{"formula": "amorphous indium gallium zinc oxide with an atomic ratio of In:Ga:Zn = 3:2:1", "case": "O atom (neighbours Ga at 1.87 Å (which has 4 O), Zn at 1.91 Å (3 O), In at 2.18 Å (5 O), In at 2.48 Å (6 O); 2.47 Å from the defect) at an O vacancy (charge +2; the missing O was bonded to 2 In, 1 Ga and 1 Zn; nearest metals In at 2.3 Å, In at 2.3 Å, Ga at 2.3 Å, Zn at 2.4 Å and Ga at 3.6 Å), 1 eV broadening, energy scale calibrated to ZnO's measured peak", "xc": "r2SCAN with half a core hole", "remark": "such values missed their lab check; a learned potential made the glass; includes a lasting rearrangement of the glass", "photon energy at which the O K-edge absorption cross section first reaches 0.25 Mb [eV]": 532.50, "O K-edge absorption centroid position in the 528–548 eV window [eV]": 538.63, "O K-edge XANES peak energy (peak 1 of 2) [eV]": 535.0, "energy of the 2nd of 2 maxima in the oxygen K-edge X-ray absorption spectrum [eV]": 538.3}
{"formula": "MgO", "sg": "Fm-3m", "case": "complex of a fluorine-on-oxygen substitution and a magnesium-site vacancy (F_{O}–V_{Mg}), charge +2, spin 3/2, about C2v symmetry, nucleus: F with 5 Mg at 2.09 to 2.18 Å, part of the defect, 3.05 Å from the atom with the most spin", "xc": "HSE06", "remark": "HSE06, which gave the structure, may spread the hole too far", "spin-up minus spin-down electron count in the atom's Voronoi cell [electrons]": 0.000, "p-projected spin magnetization within the atom's PAW sphere [electrons]": 0.001}
{"formula": "YF3(010) with a single extra YF3 formula unit", "case": "reaction Y* + 3 F* + 2 CH4(g) → YF(CH3)2(g) + 2 HF(g) at the added Y atom (originally bonded to 6 F), 1.66 nm² cell", "xc": "rev-vdW-DF2//r2SCAN+rVV10", "remark": "r2SCAN+rVV10 missed its lab check on which materials etch", "overall reaction energy, normalized per atom removed [eV]": 8.37}
{"formula": "bare Al(111) slab", "case": "surface Al atom (bonded to H and 7 Al; 0.1 Å below the adsorbate-free surface's top heavy atom) beside the adsorbed product of the step Et* → CH2=CH2* + H* (earlier: Et is adsorbed alone), coverage 0.91 per nm²", "xc": "PBEsol ΔSCF on r2SCAN+rVV10 geometries", "remark": "its lab check passed, but had no case like this; the product may have lower forms", "Al 2p3/2 core-level binding energy (CLBE, Fermi-level reference, aligned to one measured peak) [eV]": 72.72, "Al 2p3/2 binding energy shift relative to the substrate peak [eV]": 0.08}
{"formula": "H2O adsorbed on Al/Rh-terminated RhAl(110) precovered with 6.9 Al(CH3) per nm²", "case": "1.01 nm² cell", "xc": "rev-vdW-DF2", "internal O-H bond length of the adsorbate [Å]": 0.97}
{"formula": "second transition state in the aqueous cleavage of the Hf-O bond of Hf(OH)3-OTi(OH)3 (a cluster model of doped or mixed HfO2) by HCl", "case": "3 further explicit waters, etchant at 1 mol/L, its parts already together, a path on which the metal first binds the new group; at this point: 2 H transfers", "xc": "ωB97M-V/SMD//B3LYP-D4", "Hf–O(leaving group) Wiberg bond index": 0.33, "IAO atomic charge at the Hf centre [e]": 1.63, "intrinsic atomic orbital (IAO) charge of the departing oxygen [e]": -0.78}
{"formula": "S-doped wurtzite ZnO (2.08% anion substitution)", "case": "stress-free, Zn48O47S cell, uniform polarization reversal through the layered hexagonal structure", "xc": "LDA", "remark": "the same calculation in r2SCAN+rVV10 missed its lab check; real films switch at far lower fields", "forward intrinsic coercive field (maximum-slope estimate from the switching path) [MV/cm]": 20.7, "theoretical intrinsic coercivity from the steepest slope of the polarization-reversal path, backward [MV/cm]": 20.8}
{"formula": "amorphous InGaZnO4 of low density (4.75 g/cm³)", "case": "O atom (neighbours Ga at 1.87 Å (which has 4 O), In at 2.11 Å (4 O), In at 2.12 Å (5 O); 3.29 Å from the defect) at an O vacancy (charge 0; the missing O was bonded to 3 In and 1 Ga; nearest metals In at 1.6 Å, In at 2.2 Å, In at 2.5 Å, Ga at 2.6 Å and Zn at 3.4 Å)", "xc": "r2SCAN with a full core hole", "remark": "such values missed their lab check; a learned potential made the glass", "O K-edge onset energy relative to that of the same atom in the defect-free cell [eV]": -0.53, "O K-edge XAS centroid shift vs. the same atom in the defect-free structure [eV]": 0.40}
{"formula": "MoCl5 adsorbed on bare monoclinic HfO2(001)", "case": "coverage 0.95 per nm², intact", "xc": "r2SCAN+rVV10", "remark": "the surface is metastable, as it has a lower form", "net Bader charge of the adsorbate [e]": -0.46, "vacuum-level change caused by the adsorbate [eV]": 0.13, "absolute Hirshfeld spin moment of the adsorbate [μB]": 1.01}
{"formula": "borosilicate glass (Si30B8O72 model, Si:B = 15:4)", "case": "one NH3 molecule, at one cell's lowest site, centred 2.09 Å from the nearest atom of the undisturbed glass, closest contact N to B 1.65 Å", "xc": "r2SCAN+rVV10", "remark": "not checked against measurements; the glass is a bond-switching model", "incorporation energy E_inc (free-gas reference, negative means bound) [eV]": -1.07, "zero-point energy (ZPE) contribution to the energy of solution [eV]": 0.18}
{"formula": "adsorbate-free β-Si3N4(0001)", "case": "surface N atom (bonded to 2 Si, and to C of the adsorbate; 0.3 Å below the adsorbate-free surface's top heavy atom; one of 2 alike) beside intact adsorbed hexafluoroacetylacetone (enol), coverage 0.67 per nm²", "xc": "r2SCAN+rVV10", "remark": "the surface is metastable, as it has a lower form; at best metastable, as a reacted form is lower", "d_min(N–Si) [Å]": 1.71, "largest bonded N–Si distance [Å]": 1.72, "r(N_surf–C_ads) [Å]": 1.45}
{"formula": "substitutional Mn on the Co site at the CSL interface of B20-type CoSi(001) against O-terminated α-quartz SiO2(0001)", "case": "one solute atom per 1.54 nm², matched at 8:7 surface cells, rotated by 0°, SiO2 strained by 2.9% and 1.8%", "xc": "r2SCAN", "remark": "this method missed its lab check; an idealized interface, with no sites tried inside the SiO2; the partner has distorted; r2SCAN probably overstates its magnetism; the host has moments that may be an artifact; the interface was relaxed in a higher electronic state; the conductor would break within itself first; the fracture surfaces are metastable; the bare oxygen-rich face may have a lower form", "ΔW_sep per solute atom (Rice-Wang), solute on the CoSi fracture surface, negative for embrittlement [eV]": -0.06, "solute-induced change in the work of separation per unit area, with the solute left on the CoSi fracture surface [J m⁻²]": -0.01}
{"formula": "reaction Ni(tmeda)* → Ni(CH3N(CH3)CH2CHN(CH3)CH3)* + H* on Ni/Si-terminated NiSi(010) (axes b < a < c)", "case": "tmeda: tetramethylethylenediamine", "xc": "harmonic transition-state theory on rev-vdW-DF2", "remark": "this method missed its lab check on barriers; the barrier may be too low, as DFT didn't follow the whole path; the barrier may be far too high, as the path may not begin at the reactant's lowest pose", "log10 of the forward rate constant in s⁻¹ at 200 °C": 3.6, "log10 of the forward rate constant in s⁻¹ at 300 °C": 5.7, "log10 of the forward rate constant in s⁻¹ at 400 °C": 7.2, "log10 of the reverse rate constant in s⁻¹ at 300 °C, per site at unit coverages": 0.6}
{"formula": "monoclinic ZrO2", "sg": "P21/c", "case": "complex of a chlorine-on-oxygen substitution and a lanthanum-on-zirconium substitution (Cl_{O}–La_{Zr}), charge +1, spin 1/2, on the O site with 3 Zr at a mean 2.09 Å, about C1 symmetry, nucleus: Zr with 6 O at 2.03 to 2.32 Å and 1 Cl at 2.49 Å, 2.32 Å from the atom with the most spin", "xc": "r2SCAN on HSE06 geometries", "remark": "this charge is never the stable one; the isotropic part lacks core polarization; in a test radical the isotropic part was over 25% off the all-electron value", "⁹¹Zr anisotropic hyperfine coupling constant b (A∥ = a + 2b) [MHz]": -0.39}
{"formula": "regular Si-N bond in the near-interface region between nitrided SiO2 and the polar faces of 4H-SiC", "case": "0.3 Å into the amorphous SiO2 from interface 1, the Si face, (0001), of 4H-SiC against nitrided SiO2, total charge 0, reaction: Si-N + NH3 → Si-NH2 + H-N", "xc": "RPBE + transition-state theory with a kT/h prefactor", "remark": "one path at one site in one model; more than one step, with one saddle converged; not checked against measurements", "log10 of the forward rate constant (s⁻¹) from the ZPE-corrected barrier at 125 °C": -21.0, "log10 of the forward rate constant (s⁻¹) from the ZPE-corrected barrier at 400 °C": -6.9, "log10(k_rev/s⁻¹) with zero-point energy correction at 125 °C": 2.9, "log10(k_rev/s⁻¹) with zero-point energy correction at 400 °C": 7.2}
{"formula": "Si-terminated Mo3Si(110) with one Si atom in the surface plane replaced by Nb", "xc": "rev-vdW-DF2", "remark": "this method missed its lab check on pure metals", "Nb-for-Si substitution energy vs. solid niobium and silicon [eV]": 2.17, "E_seg (vs. equivalent site 3.2 Å deep, negative when this site is preferred) [eV]": 0.26}
{"formula": "Mo2C", "sg": "Pbcn", "case": "fluorine interstitial defect (F_{i}), under 1 bar each of HF and H2, if no compound forms", "xc": "r2SCAN", "remark": "not checked against measurements", "log10 of the fluorine solubility (atoms per host atom) at 100 °C": -46.0, "log10 of the fluorine solubility (atoms per host atom) at 400 °C": -27.5, "log10 of the fluorine solubility (atoms per host atom) at 800 °C": -18.8}
{"formula": "4H-SiC", "case": "ruthenium-on-silicon substitution (Ru_{Si}), 4H polytype, charge -1, spin 1/2, on the hexagonal site of Si, about Cs symmetry, nucleus: C with 4 Si at 1.88 to 1.90 Å, 4.77 Å from the atom with the most spin", "xc": "r2SCAN on HSE06 geometries", "remark": "in a test radical the isotropic part was over 25% off the all-electron value", "isotropic ¹³C hyperfine coupling constant [MHz]": 16.5, "b(¹³C) (where A∥ = a + 2b) [MHz]": 1.27}
{"formula": "YAG (Y3Al5O12)", "sg": "Ia-3d", "case": "iridium-on-yttrium substitution (Ir_{Y}), with the pure elements as reservoirs", "xc": "HSE06", "remark": "a hybrid suits this metal reservoir poorly; not checked against measurements", "formation energy (E_F = E_g/2) [eV]": 10.90, "most stable charge state with the Fermi level at midgap [e]": 0.00, "E_f(q = +3, E_F = E_VBM) [eV]": 6.69, "E_f(q = +2, E_F = E_VBM) [eV]": 6.86, "E_f(q = +1, E_F = E_VBM) [eV]": 8.10, "E_f(q = 0, E_F = E_VBM) [eV]": 10.90}
{"formula": "amorphous MgAl2O4", "case": "one He atom", "xc": "PBE0-D3(BJ) on r2SCAN+rVV10 geometries", "remark": "not checked against measurements; a learned potential made the glass", "median permeation activation energy E_P (5 cells, maximum along the most favorable pathway through the glass, measured from the free gas) [eV]": 1.49, "activation energy for diffusion, from the most stable site to the top of the easiest path through the glass (median of 5 cells) [eV]": 1.23}
{"formula": "oxygen interstitial in the subsurface region of ScSi(010) (Sc-terminated)", "case": "axes c < a < b, the most weakly bound atom of an adsorbed layer of 10.3 O atoms/nm² (6 per cell), with the others left on the surface, most stable site 2.15 to 4.3 Å deep", "xc": "BEEF-vdW on rescaled rev-vdW-DF2 geometries", "remark": "the same calculation in rev-vdW-DF2 missed its lab check on pure metals; a whole plane shifted sideways, so it may depend on the slab's size; reference state: metastable, as a structure with a displaced host atom lies lower", "E − E(O on surface) [eV]": 0.79}
{"formula": "the reaction Ni(tmeda)(C2H5)Cl* → Ni(tmeda)(C2H4)Cl* + H* on Ni(111)", "case": "tmeda: tetramethylethylenediamine", "xc": "optB88-vdW//rev-vdW-DF2", "remark": "the same calculation in rev-vdW-DF2 missed its lab check", "forward barrier E_a,fwd, referenced to the adsorbed reactant [eV]": 0.67}
{"formula": "alpha-cristobalite SiO2 (101) surface carrying 4.9 × 10¹⁴ single silanols/cm²", "case": "band of the O-H stretch of OH bonded to Si (one mode per cell) at the reacting site before the step O-SiH2I* + H2O → O-SiH2(OH)* + HI (earlier: SiH2I2 binds at O-H and loses I as HI), 1.6 nm² cell", "xc": "rev-vdW-DF2", "average length of the bonds undergoing the stretching vibration [Å]": 0.971}
{"formula": "2×1-reconstructed (100) face of silicon with each row consisting of identically oriented OH–Si–Si–H dimers", "case": "band of the bend of SiH bonded to three Si (2 modes per cell) at the reacting site after the step O-H* + O-HfCl3* → (O)2HfCl2* + HCl (earlier: HfCl4 binds at O-H and loses Cl as HCl), 1.2 nm² cell", "xc": "rev-vdW-DF2", "remark": "the product may have lower forms", "intensity-weighted average harmonic wavenumber [cm-1]": 589}
{"formula": "amorphous indium gallium zinc oxide with an atomic ratio of In:Ga:Zn = 3:1:2", "case": "O atom (neighbours Zn at 1.87 Å (which has 4 O), Zn at 1.93 Å (4 O), Zn at 1.93 Å (4 O), In at 2.29 Å (4 O); 2.53 Å from the defect) at an O vacancy with one H 2.8 Å away (charge -1; as H on metal; the missing O was bonded to 1 In, 1 Ga and 2 Zn; the metals nearest to the vacant site are Ga at 1.5 Å, In at 1.8 Å, Zn at 2.7 Å, Zn at 2.9 Å and Zn at 3.0 Å)", "xc": "LAK ΔSCF on r2SCAN geometries", "remark": "not checked against measurements; a learned potential made the glass; it may ionize in a larger cell; metals trap two of the electrons, and in HSE06 such forms are almost never as stable as charge +1; without the cell's charged background, about 0.2 eV higher per unit of positive charge", "O 1s XPS binding energy shift vs. the mean over O atoms in the defect-free film [eV]": -0.47}
{"formula": "asymmetric Σ5 (670)/(9-20) [001] tilt boundary in fcc rhodium", "xc": "RPBE", "remark": "the same calculation in r2SCAN missed its lab check", "interfacial energy of the grain boundary [J m⁻²]": 1.438}
{"formula": "NbN", "sg": "P-6m2", "case": "interstitial oxygen (O_{i}) diffusion, in the fastest direction, along [001], under 1 bar of O2, as if the solution stayed dilute and no compound formed", "xc": "r2SCAN + harmonic transition-state theory", "remark": "not checked against measurements; a lower path may have been missed", "base-10 logarithm of the permeability in atoms per meter per second at 100 °C": -31.3, "base-10 logarithm of the permeability in atoms per meter per second at 400 °C": -9.4, "base-10 logarithm of the permeability in atoms per meter per second at 800 °C": 0.7}
{"formula": "conversion of adsorbed CH3CH2OH to adsorbed CH3CH2O plus adsorbed hydrogen on Ru(0001) covered beforehand by 1.3 hfac per nm²", "case": "1.59 nm² cell, hfac: hexafluoroacetylacetonate", "xc": "r2SCAN+rVV10//rev-vdW-DF2", "remark": "the same calculation in rev-vdW-DF2 missed its lab check on clean surfaces' barriers; the barrier may be too high, as the path starts above the reactants' lowest state", "forward barrier E_a,fwd, referenced to the adsorbed reactant [eV]": 1.24, "reverse barrier height, E_b,rev, from products at infinite separation on the surface [eV]": 1.75}
{"formula": "MgZnO2", "sg": "Pmc21", "case": "nickel-on-magnesium substitution (Ni_{Mg}), an ordered alloy, in the growth that favours it most, with chemical potentials relative to the elements of 0 eV for Ni and -3.41 eV for Mg", "xc": "r2SCAN with HSE06 band edges", "remark": "a lower state may be missing; the host itself is unstable; the chemical potentials are unsure; the defect may not keep this charge in a larger cell; not checked against measurements", "E_f(q = +2, E_F = E_VBM) [eV]": -0.59}
{"formula": "argutite (GeO2)", "case": "mercury-on-germanium substitution (Hg_{Ge}), in its lowest form at each charge", "xc": "DD-r2SCAN", "remark": "the supercell may bias an open shell's anisotropy; not checked against measurements", "linear strain dependence of the formation energy under in-plane biaxial tension on (001), defect charge -1, Fermi level pinned at the valence band edge [meV/%]": -357, "slope of defect formation energy vs. tensile strain, uniaxial stress along [100], charge -1, Fermi level at the valence band edge [meV/%]": -93}
{"formula": "bare ZrN(100)", "case": "ordered monolayer of the carboxylic acid C11H5F17O2 (R-COOH → RCOO* + ½ H2, R = 1H,1H,2H,2H-perfluorodecyl), 3.18 molecules per nm², 2 per cell", "xc": "r2SCAN+rVV10 on rev-vdW-DF2 geometries", "remark": "not checked against measurements", "reaction energy per molecule relative to the uncoated surface and gas-phase molecules (negative = favorable) [eV]": -3.92, "substrate work function before coating [eV]": 2.28}
{"formula": "GaN(10-10) (clean surface)", "case": "C atom (bonded to H, 2 C and Ru; C-C 1.42 to 1.52 Å, C-Ru 2.23 Å; one of 2 alike) of intact adsorbed RuCp2, coverage 1.01 per nm²", "xc": "r2SCAN on r2SCAN+rVV10 geometries", "remark": "partly dissociated, with a bond stretched by over 18%", "C Bader charge (ground state) [e]": -0.18, "atoms-in-molecules (AIM) charge on C with the core vacancy present and its charge counted [e]": -1.17, "change in adsorbate Bader electron population from the ground state to the core-hole state (overestimates electron transfer)": 0.32}